Boltzmann equation in r2SCAN, with In's mass set to 27 gives InAl2N3 (Cmc2_1) (temperature: 300, mass of: In, mass: 27.0) a κl,avg (300 K, BTE, r2SCAN, mass of one element modified) of 125.86 W/(m K), a largest principal value of the r2SCAN BTE lattice thermal conductivity tensor at 300 K with the mass of one element artificially altered of 130.11 W/(m K), a minimum over directions of the lattice thermal conductivity κl at 300 K from r2SCAN Boltzmann transport with mass substitution on one element of 117.47 W/(m K), a lattice thermal conductivity anisotropy κ_max/κ_min at 300 K with one element's mass changed (BTE, r2SCAN) of 1.11, a direction-averaged κL at 300 K without isotope scattering (r2SCAN phonon BTE, modified atomic mass for one element) of 126.07 W/(m K) and an average frequency-normalised phonon broadening at 300 K from Boltzmann transport in r2SCAN with a modified mass for one element of 0.20 %.

Boltzmann equation in r2SCAN, with Sb's mass set to 180.9 gives CrSbO4 (I41md) (temperature: 300, mass of: Sb, mass: 180.9) (remark: without scattering by spins) a κl,avg (300 K, BTE, r2SCAN, mass of one element modified) of 34.82 W/(m K), a largest principal value of the r2SCAN BTE lattice thermal conductivity tensor at 300 K with the mass of one element artificially altered of 40.41 W/(m K), a minimum over directions of the lattice thermal conductivity κl at 300 K from r2SCAN Boltzmann transport with mass substitution on one element of 32.03 W/(m K), a lattice thermal conductivity anisotropy κ_max/κ_min at 300 K with one element's mass changed (BTE, r2SCAN) of 1.26, a direction-averaged κL at 300 K without isotope scattering (r2SCAN phonon BTE, modified atomic mass for one element) of 35.30 W/(m K) and a BTE-calculated LTC along the a axis at 300 K using r2SCAN with one element assigned a different mass of 32.03 W/(m K).

Boltzmann equation in r2SCAN, with Ca's mass set to 24.3 gives CaZn2O3 (Cmc21) (temperature: 300, mass of: Ca, mass: 24.3) a κl,avg (300 K, BTE, r2SCAN, mass of one element modified) of 8.89 W/(m K), a largest principal value of the r2SCAN BTE lattice thermal conductivity tensor at 300 K with the mass of one element artificially altered of 10.99 W/(m K), a minimum over directions of the lattice thermal conductivity κl at 300 K from r2SCAN Boltzmann transport with mass substitution on one element of 7.02 W/(m K), a lattice thermal conductivity anisotropy κ_max/κ_min at 300 K with one element's mass changed (BTE, r2SCAN) of 1.57, a direction-averaged κL at 300 K without isotope scattering (r2SCAN phonon BTE, modified atomic mass for one element) of 9.12 W/(m K) and an average frequency-normalised phonon broadening at 300 K from Boltzmann transport in r2SCAN with a modified mass for one element of 2.14 %.

Boltzmann equation in r2SCAN, with Os's mass set to 55.8 gives OsAs4 (C2/m) (temperature: 300, mass of: Os, mass: 55.8) a κl,avg (300 K, BTE, r2SCAN, mass of one element modified) of 29.52 W/(m K), a largest principal value of the r2SCAN BTE lattice thermal conductivity tensor at 300 K with the mass of one element artificially altered of 32.78 W/(m K), a minimum over directions of the lattice thermal conductivity κl at 300 K from r2SCAN Boltzmann transport with mass substitution on one element of 23.16 W/(m K), a lattice thermal conductivity anisotropy κ_max/κ_min at 300 K with one element's mass changed (BTE, r2SCAN) of 1.42, a direction-averaged κL at 300 K without isotope scattering (r2SCAN phonon BTE, modified atomic mass for one element) of 29.57 W/(m K) and an average frequency-normalised phonon broadening at 300 K from Boltzmann transport in r2SCAN with a modified mass for one element of 0.30 %.

Boltzmann equation in r2SCAN, with Sr's mass set to 40.1 predicts that SrTeO3 (R-3) (temperature: 300, mass of: Sr, mass: 40.1) has a κl,avg (300 K, BTE, r2SCAN, mass of one element modified) of 1.04 W/(m K), a largest principal value of the r2SCAN BTE lattice thermal conductivity tensor at 300 K with the mass of one element artificially altered of 1.09 W/(m K), a minimum over directions of the lattice thermal conductivity κl at 300 K from r2SCAN Boltzmann transport with mass substitution on one element of 1.01 W/(m K), a lattice thermal conductivity anisotropy κ_max/κ_min at 300 K with one element's mass changed (BTE, r2SCAN) of 1.09, a direction-averaged κL at 300 K without isotope scattering (r2SCAN phonon BTE, modified atomic mass for one element) of 1.04 W/(m K) and an average frequency-normalised phonon broadening at 300 K from Boltzmann transport in r2SCAN with a modified mass for one element of 5.34 %.

Boltzmann equation in r2SCAN+rVV10, with Mg's mass set to 112.4 predicts that chalcopyrite MgSiAs2 (temperature: 300, mass of: Mg, mass: 112.4) has a κl,avg (300 K, BTE, r2SCAN, mass of one element modified) of 10.02 W/(m K), a largest principal value of the r2SCAN BTE lattice thermal conductivity tensor at 300 K with the mass of one element artificially altered of 10.40 W/(m K), a minimum over directions of the lattice thermal conductivity κl at 300 K from r2SCAN Boltzmann transport with mass substitution on one element of 9.25 W/(m K), a lattice thermal conductivity anisotropy κ_max/κ_min at 300 K with one element's mass changed (BTE, r2SCAN) of 1.12, a direction-averaged κL at 300 K without isotope scattering (r2SCAN phonon BTE, modified atomic mass for one element) of 10.47 W/(m K) and an average frequency-normalised phonon broadening at 300 K from Boltzmann transport in r2SCAN with a modified mass for one element of 0.72 %.

Boltzmann equation in r2SCAN, with Hg's mass set to 114.8 gives HgIn4P4S (R3m) (temperature: 300, mass of: Hg, mass: 114.8) a κl,avg (300 K, BTE, r2SCAN, mass of one element modified) of 4.92 W/(m K), a largest principal value of the r2SCAN BTE lattice thermal conductivity tensor at 300 K with the mass of one element artificially altered of 6.30 W/(m K), a minimum over directions of the lattice thermal conductivity κl at 300 K from r2SCAN Boltzmann transport with mass substitution on one element of 2.16 W/(m K), a lattice thermal conductivity anisotropy κ_max/κ_min at 300 K with one element's mass changed (BTE, r2SCAN) of 2.92, a direction-averaged κL at 300 K without isotope scattering (r2SCAN phonon BTE, modified atomic mass for one element) of 4.94 W/(m K) and an average frequency-normalised phonon broadening at 300 K from Boltzmann transport in r2SCAN with a modified mass for one element of 1.98 %.

Boltzmann equation in r2SCAN, with Ag's mass set to 63.5 gives AgCuInGaTe4 (I-4) (temperature: 300, mass of: Ag, mass: 63.5) a κl,avg (300 K, BTE, r2SCAN, mass of one element modified) of 4.62 W/(m K), a largest principal value of the r2SCAN BTE lattice thermal conductivity tensor at 300 K with the mass of one element artificially altered of 4.72 W/(m K), a minimum over directions of the lattice thermal conductivity κl at 300 K from r2SCAN Boltzmann transport with mass substitution on one element of 4.43 W/(m K), a lattice thermal conductivity anisotropy κ_max/κ_min at 300 K with one element's mass changed (BTE, r2SCAN) of 1.06, a direction-averaged κL at 300 K without isotope scattering (r2SCAN phonon BTE, modified atomic mass for one element) of 4.66 W/(m K) and an average frequency-normalised phonon broadening at 300 K from Boltzmann transport in r2SCAN with a modified mass for one element of 1.80 %.

Boltzmann equation in r2SCAN, with In's mass set to 16 gives In2Si2O7 (C2/m) (temperature: 300, mass of: In, mass: 16.0) a κl,avg (300 K, BTE, r2SCAN, mass of one element modified) of 14.01 W/(m K), a largest principal value of the r2SCAN BTE lattice thermal conductivity tensor at 300 K with the mass of one element artificially altered of 16.26 W/(m K), a minimum over directions of the lattice thermal conductivity κl at 300 K from r2SCAN Boltzmann transport with mass substitution on one element of 12.58 W/(m K), a lattice thermal conductivity anisotropy κ_max/κ_min at 300 K with one element's mass changed (BTE, r2SCAN) of 1.29, a direction-averaged κL at 300 K without isotope scattering (r2SCAN phonon BTE, modified atomic mass for one element) of 14.04 W/(m K) and an average frequency-normalised phonon broadening at 300 K from Boltzmann transport in r2SCAN with a modified mass for one element of 1.64 %.

Boltzmann equation in r2SCAN+rVV10, with Cl's mass set to 40 predicts that Sr2PCl (R-3m) (temperature: 300, mass of: Cl, mass: 40.0) has a κl,avg (300 K, BTE, r2SCAN, mass of one element modified) of 2.73 W/(m K), a largest principal value of the r2SCAN BTE lattice thermal conductivity tensor at 300 K with the mass of one element artificially altered of 3.29 W/(m K), a minimum over directions of the lattice thermal conductivity κl at 300 K from r2SCAN Boltzmann transport with mass substitution on one element of 1.62 W/(m K), a lattice thermal conductivity anisotropy κ_max/κ_min at 300 K with one element's mass changed (BTE, r2SCAN) of 2.03, a direction-averaged κL at 300 K without isotope scattering (r2SCAN phonon BTE, modified atomic mass for one element) of 2.75 W/(m K) and an average frequency-normalised phonon broadening at 300 K from Boltzmann transport in r2SCAN with a modified mass for one element of 2.35 %.

Boltzmann equation in r2SCAN+rVV10, with Ca's mass set to 207.2 gives Ca2P2Se6 (P2_1/c) (temperature: 300, mass of: Ca, mass: 207.2) a κl,avg (300 K, BTE, r2SCAN, mass of one element modified) of 0.73 W/(m K), a largest principal value of the r2SCAN BTE lattice thermal conductivity tensor at 300 K with the mass of one element artificially altered of 0.78 W/(m K), a minimum over directions of the lattice thermal conductivity κl at 300 K from r2SCAN Boltzmann transport with mass substitution on one element of 0.66 W/(m K), a lattice thermal conductivity anisotropy κ_max/κ_min at 300 K with one element's mass changed (BTE, r2SCAN) of 1.18, a direction-averaged κL at 300 K without isotope scattering (r2SCAN phonon BTE, modified atomic mass for one element) of 0.74 W/(m K) and an average frequency-normalised phonon broadening at 300 K from Boltzmann transport in r2SCAN with a modified mass for one element of 2.85 %.

Boltzmann equation in r2SCAN, with Mg's mass set to 9 predicts that Cu2MgSiTe4 (I-42m) (temperature: 300, mass of: Mg, mass: 9.0) has a κl,avg (300 K, BTE, r2SCAN, mass of one element modified) of 5.92 W/(m K), a largest principal value of the r2SCAN BTE lattice thermal conductivity tensor at 300 K with the mass of one element artificially altered of 6.27 W/(m K), a minimum over directions of the lattice thermal conductivity κl at 300 K from r2SCAN Boltzmann transport with mass substitution on one element of 5.23 W/(m K), a lattice thermal conductivity anisotropy κ_max/κ_min at 300 K with one element's mass changed (BTE, r2SCAN) of 1.20, a direction-averaged κL at 300 K without isotope scattering (r2SCAN phonon BTE, modified atomic mass for one element) of 6.04 W/(m K) and an average frequency-normalised phonon broadening at 300 K from Boltzmann transport in r2SCAN with a modified mass for one element of 1.29 %.

Boltzmann equation in r2SCAN, with Sn's mass set to 28.1 gives SnGe3O8 (P3_221) (temperature: 300, mass of: Sn, mass: 28.1) a κl,avg (300 K, BTE, r2SCAN, mass of one element modified) of 2.96 W/(m K), a largest principal value of the r2SCAN BTE lattice thermal conductivity tensor at 300 K with the mass of one element artificially altered of 4.69 W/(m K), a minimum over directions of the lattice thermal conductivity κl at 300 K from r2SCAN Boltzmann transport with mass substitution on one element of 2.09 W/(m K), a lattice thermal conductivity anisotropy κ_max/κ_min at 300 K with one element's mass changed (BTE, r2SCAN) of 2.24, a direction-averaged κL at 300 K without isotope scattering (r2SCAN phonon BTE, modified atomic mass for one element) of 2.99 W/(m K) and an average frequency-normalised phonon broadening at 300 K from Boltzmann transport in r2SCAN with a modified mass for one element of 2.00 %.

Boltzmann equation in r2SCAN+rVV10, with Zn's mass set to 112.4 predicts that Cd3ZnSe4 (P-43m) (temperature: 300, mass of: Zn, mass: 112.4) has a κl,avg (300 K, BTE, r2SCAN, mass of one element modified) of 6.05 W/(m K), a largest principal value of the r2SCAN BTE lattice thermal conductivity tensor at 300 K with the mass of one element artificially altered of 6.05 W/(m K), a minimum over directions of the lattice thermal conductivity κl at 300 K from r2SCAN Boltzmann transport with mass substitution on one element of 6.05 W/(m K), a lattice thermal conductivity anisotropy κ_max/κ_min at 300 K with one element's mass changed (BTE, r2SCAN) of 1.00, a direction-averaged κL at 300 K without isotope scattering (r2SCAN phonon BTE, modified atomic mass for one element) of 6.17 W/(m K) and an average frequency-normalised phonon broadening at 300 K from Boltzmann transport in r2SCAN with a modified mass for one element of 2.51 %.

Boltzmann equation in r2SCAN, with Si's mass set to 72.6 predicts that Be2Si2As3P (C2) (temperature: 300, mass of: Si, mass: 72.6) has a κl,avg (300 K, BTE, r2SCAN, mass of one element modified) of 54.02 W/(m K), a largest principal value of the r2SCAN BTE lattice thermal conductivity tensor at 300 K with the mass of one element artificially altered of 55.53 W/(m K), a minimum over directions of the lattice thermal conductivity κl at 300 K from r2SCAN Boltzmann transport with mass substitution on one element of 53.04 W/(m K), a lattice thermal conductivity anisotropy κ_max/κ_min at 300 K with one element's mass changed (BTE, r2SCAN) of 1.05, a direction-averaged κL at 300 K without isotope scattering (r2SCAN phonon BTE, modified atomic mass for one element) of 55.81 W/(m K) and an average frequency-normalised phonon broadening at 300 K from Boltzmann transport in r2SCAN with a modified mass for one element of 0.28 %.

Boltzmann equation in r2SCAN+rVV10, with Al's mass set to 69.7 gives AlSb (F-43m) (temperature: 300, mass of: Al, mass: 69.7) a κl,avg (300 K, BTE, r2SCAN, mass of one element modified) of 52.94 W/(m K), a largest principal value of the r2SCAN BTE lattice thermal conductivity tensor at 300 K with the mass of one element artificially altered of 52.94 W/(m K), a minimum over directions of the lattice thermal conductivity κl at 300 K from r2SCAN Boltzmann transport with mass substitution on one element of 52.94 W/(m K), a lattice thermal conductivity anisotropy κ_max/κ_min at 300 K with one element's mass changed (BTE, r2SCAN) of 1.00, a direction-averaged κL at 300 K without isotope scattering (r2SCAN phonon BTE, modified atomic mass for one element) of 53.78 W/(m K) and an average frequency-normalised phonon broadening at 300 K from Boltzmann transport in r2SCAN with a modified mass for one element of 0.47 %.

Boltzmann equation in r2SCAN, with Mg's mass set to 65.4 predicts that MgC2O4 (P2_1/c) (temperature: 300, mass of: Mg, mass: 65.4) has a κl,avg (300 K, BTE, r2SCAN, mass of one element modified) of 5.38 W/(m K), a largest principal value of the r2SCAN BTE lattice thermal conductivity tensor at 300 K with the mass of one element artificially altered of 8.18 W/(m K), a minimum over directions of the lattice thermal conductivity κl at 300 K from r2SCAN Boltzmann transport with mass substitution on one element of 3.77 W/(m K), a lattice thermal conductivity anisotropy κ_max/κ_min at 300 K with one element's mass changed (BTE, r2SCAN) of 2.17, a direction-averaged κL at 300 K without isotope scattering (r2SCAN phonon BTE, modified atomic mass for one element) of 5.46 W/(m K) and an average frequency-normalised phonon broadening at 300 K from Boltzmann transport in r2SCAN with a modified mass for one element of 2.24 %.

Boltzmann equation in r2SCAN+rVV10, with Ag's mass set to 63.5 predicts that chalcopyrite AgAlTe2 (temperature: 300, mass of: Ag, mass: 63.5) has a κl,avg (300 K, BTE, r2SCAN, mass of one element modified) of 2.20 W/(m K), a largest principal value of the r2SCAN BTE lattice thermal conductivity tensor at 300 K with the mass of one element artificially altered of 2.29 W/(m K), a minimum over directions of the lattice thermal conductivity κl at 300 K from r2SCAN Boltzmann transport with mass substitution on one element of 2.02 W/(m K), a lattice thermal conductivity anisotropy κ_max/κ_min at 300 K with one element's mass changed (BTE, r2SCAN) of 1.13, a direction-averaged κL at 300 K without isotope scattering (r2SCAN phonon BTE, modified atomic mass for one element) of 2.21 W/(m K) and an average frequency-normalised phonon broadening at 300 K from Boltzmann transport in r2SCAN with a modified mass for one element of 2.28 %.

Boltzmann equation in r2SCAN, with Ga's mass set to 27 predicts that Ga2Al2GeO8 (C2/m) (temperature: 300, grain: 20, mass of: Ga, mass: 27.0) has a κl,avg (300 K, BTE, r2SCAN, mass of one element modified) of 23.95 W/(m K), a largest principal value of the r2SCAN BTE lattice thermal conductivity tensor at 300 K with the mass of one element artificially altered of 35.62 W/(m K), a minimum over directions of the lattice thermal conductivity κl at 300 K from r2SCAN Boltzmann transport with mass substitution on one element of 14.85 W/(m K), a lattice thermal conductivity anisotropy κ_max/κ_min at 300 K with one element's mass changed (BTE, r2SCAN) of 2.40, a direction-averaged κL at 300 K without isotope scattering (r2SCAN phonon BTE, modified atomic mass for one element) of 24.33 W/(m K) and an average frequency-normalised phonon broadening at 300 K from Boltzmann transport in r2SCAN with a modified mass for one element of 0.91 %.

Boltzmann equation in r2SCAN, with Ba's mass set to 87.6 predicts that BaY2O4 (Pnma) (temperature: 300, mass of: Ba, mass: 87.6) has a κl,avg (300 K, BTE, r2SCAN, mass of one element modified) of 5.98 W/(m K), a largest principal value of the r2SCAN BTE lattice thermal conductivity tensor at 300 K with the mass of one element artificially altered of 9.39 W/(m K), a minimum over directions of the lattice thermal conductivity κl at 300 K from r2SCAN Boltzmann transport with mass substitution on one element of 4.05 W/(m K), a lattice thermal conductivity anisotropy κ_max/κ_min at 300 K with one element's mass changed (BTE, r2SCAN) of 2.32, a direction-averaged κL at 300 K without isotope scattering (r2SCAN phonon BTE, modified atomic mass for one element) of 6.00 W/(m K) and an average frequency-normalised phonon broadening at 300 K from Boltzmann transport in r2SCAN with a modified mass for one element of 2.08 %.

Boltzmann equation in r2SCAN, with N's mass set to 29 gives AcN (P6_3mc) (temperature: 300, mass of: N, mass: 29.0) a κl,avg (300 K, BTE, r2SCAN, mass of one element modified) of 16.63 W/(m K), a largest principal value of the r2SCAN BTE lattice thermal conductivity tensor at 300 K with the mass of one element artificially altered of 20.45 W/(m K), a minimum over directions of the lattice thermal conductivity κl at 300 K from r2SCAN Boltzmann transport with mass substitution on one element of 14.73 W/(m K), a lattice thermal conductivity anisotropy κ_max/κ_min at 300 K with one element's mass changed (BTE, r2SCAN) of 1.39, a direction-averaged κL at 300 K without isotope scattering (r2SCAN phonon BTE, modified atomic mass for one element) of 16.63 W/(m K) and an average frequency-normalised phonon broadening at 300 K from Boltzmann transport in r2SCAN with a modified mass for one element of 1.50 %.

Boltzmann equation in r2SCAN+rVV10, with Se's mass set to 127.6 gives Mg4Se3S (Pmm2) (temperature: 300, mass of: Se, mass: 127.6) a κl,avg (300 K, BTE, r2SCAN, mass of one element modified) of 11.76 W/(m K), a largest principal value of the r2SCAN BTE lattice thermal conductivity tensor at 300 K with the mass of one element artificially altered of 14.44 W/(m K), a minimum over directions of the lattice thermal conductivity κl at 300 K from r2SCAN Boltzmann transport with mass substitution on one element of 10.16 W/(m K), a lattice thermal conductivity anisotropy κ_max/κ_min at 300 K with one element's mass changed (BTE, r2SCAN) of 1.42, a direction-averaged κL at 300 K without isotope scattering (r2SCAN phonon BTE, modified atomic mass for one element) of 12.77 W/(m K) and an average frequency-normalised phonon broadening at 300 K from Boltzmann transport in r2SCAN with a modified mass for one element of 0.69 %.

Boltzmann equation in r2SCAN, with Mg's mass set to 72.6 gives orthorhombic MgGeN2 (Pna21) (temperature: 300, mass of: Mg, mass: 72.6) a κl,avg (300 K, BTE, r2SCAN, mass of one element modified) of 51.63 W/(m K), a largest principal value of the r2SCAN BTE lattice thermal conductivity tensor at 300 K with the mass of one element artificially altered of 53.19 W/(m K), a minimum over directions of the lattice thermal conductivity κl at 300 K from r2SCAN Boltzmann transport with mass substitution on one element of 50.10 W/(m K), a lattice thermal conductivity anisotropy κ_max/κ_min at 300 K with one element's mass changed (BTE, r2SCAN) of 1.06, a direction-averaged κL at 300 K without isotope scattering (r2SCAN phonon BTE, modified atomic mass for one element) of 57.61 W/(m K) and an average frequency-normalised phonon broadening at 300 K from Boltzmann transport in r2SCAN with a modified mass for one element of 0.54 %.

Boltzmann equation in r2SCAN+rVV10, with O's mass set to 127.6 gives rock-salt MnO (Fm-3m) (temperature: 300, mass of: O, mass: 127.6) (remark: without scattering by spins) a κl,avg (300 K, BTE, r2SCAN, mass of one element modified) of 7.06 W/(m K), a largest principal value of the r2SCAN BTE lattice thermal conductivity tensor at 300 K with the mass of one element artificially altered of 7.06 W/(m K), a minimum over directions of the lattice thermal conductivity κl at 300 K from r2SCAN Boltzmann transport with mass substitution on one element of 7.06 W/(m K), a lattice thermal conductivity anisotropy κ_max/κ_min at 300 K with one element's mass changed (BTE, r2SCAN) of 1.00, a direction-averaged κL at 300 K without isotope scattering (r2SCAN phonon BTE, modified atomic mass for one element) of 7.08 W/(m K) and a BTE-calculated LTC along the a axis at 300 K using r2SCAN with one element assigned a different mass of 7.06 W/(m K).

Boltzmann equation in r2SCAN, with Li's mass set to 23 predicts that chalcopyrite LiInTe2 (I-42d) (temperature: 300, mass of: Li, mass: 23.0) has a κl,avg (300 K, BTE, r2SCAN, mass of one element modified) of 4.60 W/(m K), a largest principal value of the r2SCAN BTE lattice thermal conductivity tensor at 300 K with the mass of one element artificially altered of 5.72 W/(m K), a minimum over directions of the lattice thermal conductivity κl at 300 K from r2SCAN Boltzmann transport with mass substitution on one element of 4.03 W/(m K), a lattice thermal conductivity anisotropy κ_max/κ_min at 300 K with one element's mass changed (BTE, r2SCAN) of 1.42, a direction-averaged κL at 300 K without isotope scattering (r2SCAN phonon BTE, modified atomic mass for one element) of 4.67 W/(m K) and an average frequency-normalised phonon broadening at 300 K from Boltzmann transport in r2SCAN with a modified mass for one element of 1.24 %.

Boltzmann equation in r2SCAN, with Al's mass set to 69.7 predicts that Ba5Al6O14 (Cmc2_1) (temperature: 300, mass of: Al, mass: 69.7) has a κl,avg (300 K, BTE, r2SCAN, mass of one element modified) of 2.76 W/(m K), a largest principal value of the r2SCAN BTE lattice thermal conductivity tensor at 300 K with the mass of one element artificially altered of 3.06 W/(m K), a minimum over directions of the lattice thermal conductivity κl at 300 K from r2SCAN Boltzmann transport with mass substitution on one element of 2.55 W/(m K), a lattice thermal conductivity anisotropy κ_max/κ_min at 300 K with one element's mass changed (BTE, r2SCAN) of 1.20, a direction-averaged κL at 300 K without isotope scattering (r2SCAN phonon BTE, modified atomic mass for one element) of 2.77 W/(m K) and an average frequency-normalised phonon broadening at 300 K from Boltzmann transport in r2SCAN with a modified mass for one element of 1.73 %.

Boltzmann equation in r2SCAN, with Be's mass set to 112 gives chalcopyrite-type BeSiP2 (temperature: 300, mass of: Be, mass: 112.0) a κl,avg (300 K, BTE, r2SCAN, mass of one element modified) of 40.85 W/(m K), a largest principal value of the r2SCAN BTE lattice thermal conductivity tensor at 300 K with the mass of one element artificially altered of 42.87 W/(m K), a minimum over directions of the lattice thermal conductivity κl at 300 K from r2SCAN Boltzmann transport with mass substitution on one element of 39.84 W/(m K), a lattice thermal conductivity anisotropy κ_max/κ_min at 300 K with one element's mass changed (BTE, r2SCAN) of 1.08, a direction-averaged κL at 300 K without isotope scattering (r2SCAN phonon BTE, modified atomic mass for one element) of 40.96 W/(m K) and an average frequency-normalised phonon broadening at 300 K from Boltzmann transport in r2SCAN with a modified mass for one element of 0.50 %.

Boltzmann equation in r2SCAN, with In's mass set to 69.7 predicts that InGaTe3 (Cc) (temperature: 300, mass of: In, mass: 69.7) has a κl,avg (300 K, BTE, r2SCAN, mass of one element modified) of 2.00 W/(m K), a largest principal value of the r2SCAN BTE lattice thermal conductivity tensor at 300 K with the mass of one element artificially altered of 2.38 W/(m K), a minimum over directions of the lattice thermal conductivity κl at 300 K from r2SCAN Boltzmann transport with mass substitution on one element of 1.60 W/(m K), a lattice thermal conductivity anisotropy κ_max/κ_min at 300 K with one element's mass changed (BTE, r2SCAN) of 1.49, a direction-averaged κL at 300 K without isotope scattering (r2SCAN phonon BTE, modified atomic mass for one element) of 2.02 W/(m K) and an average frequency-normalised phonon broadening at 300 K from Boltzmann transport in r2SCAN with a modified mass for one element of 1.53 %.

Boltzmann equation in r2SCAN, with Cd's mass set to 24.3 gives Cd3MnTe4 (I-42m) (temperature: 300, mass of: Cd, mass: 24.3) (remark: without scattering by spins) a κl,avg (300 K, BTE, r2SCAN, mass of one element modified) of 8.58 W/(m K), a largest principal value of the r2SCAN BTE lattice thermal conductivity tensor at 300 K with the mass of one element artificially altered of 8.66 W/(m K), a minimum over directions of the lattice thermal conductivity κl at 300 K from r2SCAN Boltzmann transport with mass substitution on one element of 8.44 W/(m K), a lattice thermal conductivity anisotropy κ_max/κ_min at 300 K with one element's mass changed (BTE, r2SCAN) of 1.03, a direction-averaged κL at 300 K without isotope scattering (r2SCAN phonon BTE, modified atomic mass for one element) of 8.75 W/(m K) and a BTE-calculated LTC along the a axis at 300 K using r2SCAN with one element assigned a different mass of 8.66 W/(m K).

Boltzmann equation in r2SCAN, with K's mass set to 23 gives K2AgP (Cmcm) (temperature: 300, mass of: K, mass: 23.0) a κl,avg (300 K, BTE, r2SCAN, mass of one element modified) of 1.87 W/(m K), a largest principal value of the r2SCAN BTE lattice thermal conductivity tensor at 300 K with the mass of one element artificially altered of 2.19 W/(m K), a minimum over directions of the lattice thermal conductivity κl at 300 K from r2SCAN Boltzmann transport with mass substitution on one element of 1.54 W/(m K), a lattice thermal conductivity anisotropy κ_max/κ_min at 300 K with one element's mass changed (BTE, r2SCAN) of 1.42, a direction-averaged κL at 300 K without isotope scattering (r2SCAN phonon BTE, modified atomic mass for one element) of 1.88 W/(m K) and an average frequency-normalised phonon broadening at 300 K from Boltzmann transport in r2SCAN with a modified mass for one element of 3.34 %.

Boltzmann equation in r2SCAN, with Se's mass set to 32.1 gives CuMg2GaSe4 (I-42m) (temperature: 300, mass of: Se, mass: 32.1) a κl,avg (300 K, BTE, r2SCAN, mass of one element modified) of 5.51 W/(m K), a largest principal value of the r2SCAN BTE lattice thermal conductivity tensor at 300 K with the mass of one element artificially altered of 5.73 W/(m K), a minimum over directions of the lattice thermal conductivity κl at 300 K from r2SCAN Boltzmann transport with mass substitution on one element of 5.08 W/(m K), a lattice thermal conductivity anisotropy κ_max/κ_min at 300 K with one element's mass changed (BTE, r2SCAN) of 1.13, a direction-averaged κL at 300 K without isotope scattering (r2SCAN phonon BTE, modified atomic mass for one element) of 5.58 W/(m K) and an average frequency-normalised phonon broadening at 300 K from Boltzmann transport in r2SCAN with a modified mass for one element of 2.23 %.

Boltzmann equation in r2SCAN, with Mg's mass set to 6 gives MgIn2N2 (R-3m) (temperature: 300, mass of: Mg, mass: 6.0) a κl,avg (300 K, BTE, r2SCAN, mass of one element modified) of 13.80 W/(m K), a largest principal value of the r2SCAN BTE lattice thermal conductivity tensor at 300 K with the mass of one element artificially altered of 15.24 W/(m K), a minimum over directions of the lattice thermal conductivity κl at 300 K from r2SCAN Boltzmann transport with mass substitution on one element of 10.93 W/(m K), a lattice thermal conductivity anisotropy κ_max/κ_min at 300 K with one element's mass changed (BTE, r2SCAN) of 1.40, a direction-averaged κL at 300 K without isotope scattering (r2SCAN phonon BTE, modified atomic mass for one element) of 13.89 W/(m K) and an average frequency-normalised phonon broadening at 300 K from Boltzmann transport in r2SCAN with a modified mass for one element of 2.26 %.